{"formula": "BiGaNi2", "sg": "Pmn2_1, no. 31", "case": "+1.6% biaxial strain in the (001) plane", "xc": "DFT (PBE)", "density of electronic states g(E) within roughly 0.2 eV on either side of the Fermi level [states/eV per atom]": 0.597, "strain energy [meV/atom]": 2.497, "average in-plane normal stress (+ tensile, − compressive) [GPa]": 1.699}
{"formula": "Ga3AsP2O12", "sg": "C2, no. 5", "case": "-0.8% biaxial strain in the (100) plane", "xc": "DFT (r2SCAN)", "atomic volume [Å3/atom]": 13}
{"formula": "GeSb2Se4", "case": "sheet, -1% uniaxial strain in its plane, at right angles to a shortest lattice vector", "xc": "DFT (r2SCAN)", "remark": "doubtful", "E_vac − E_CBM [eV]": 4.6}
{"formula": "Al2Ga2N3P", "sg": "P3m1, no. 156", "xc": "DFT (PBEsol)", "remark": "doubtful: it includes the strain energy of another functional's geometry", "formation enthalpy [eV per atom]": -0.8}
{"formula": "Al6P5As", "sg": "P3m1, no. 156", "case": "+1% biaxial strain in the (0001) plane", "xc": "DFT (r2SCAN)", "calculated Eg [eV]": 1.7}
{"formula": "ordered Mg0.5Zn0.5O", "sg": "P4mm, no. 99", "xc": "PET-OMAD-S (machine-learned potential)", "atomic volume [Å3/atom]": 10}
{"formula": "Sn2CuAu", "sg": "Pmma, no. 51", "xc": "DFT (LDA)", "density of electronic states g(E) within roughly 0.2 eV on either side of the Fermi level [states/eV per atom]": 0.337}
{"formula": "CdPTe3", "sg": "C2/m, no. 12", "xc": "PBEsol+D3(BJ)", "remark": "doubtful: the gap is so narrow that the bands may be inverted", "me* [mₑ]": 0.32}
{"formula": "VTiHfN3", "sg": "P3m1, no. 156", "xc": "DFT (r2SCAN)", "unit cell dimension a [Å]": 3.070, "lattice parameter c [Å]": 7.322, "crystal density [g/cm3]": 8.873, "average distance from each atom to its closest neighbor [Å]": 2.134}
{"formula": "sulvanite-type copper tantalum selenide", "case": "+2.4% uniaxial strain along [111]", "xc": "DFT (r2SCAN)", "atomic volume [Å3/atom]": 23}
{"formula": "Rb4SeS4", "sg": "P-43m, no. 215", "xc": "MACE-MPA-0 (machine-learned potential)", "formation enthalpy [eV per atom]": -0.7}
{"formula": "AlGa3In2As6", "sg": "Cm, no. 8", "case": "+1.5% biaxial strain in the (001) plane", "xc": "DFT (r2SCAN)", "calculated Eg^dir [eV]": 0.484}